DFT results

1. monoclinic hafnium dioxide, ruthenium interstitial, net magnetization 1 μB (q = +1), 0 μB (q = 0): DD-r2SCAN (remark: such values missed their lab check) vertical transition energy for radiative electron capture, initial charge state +1 1.15 eV, vertical optical ionization energy, electron to the conduction band, initial charge state 0 3.03 eV